DFT results

Ir(hfac)(CO)2 adsorbed on Ir(111) precovered with 23.0 B per nm², 1.61 nm² cell, hfac: hexafluoroacetylacetonate / rev-vdW-DF2 (remark: the surface itself rearranges; the layer rearranges into a higher form than its reference, and a lower one may exist; the layer has a lower arrangement that the search missed; the search may have missed a lower arrangement of the layer) / longest C-C bond length within the adsorbate: 1.54 Å / longest C-F bond length within the adsorbate: 1.36 Å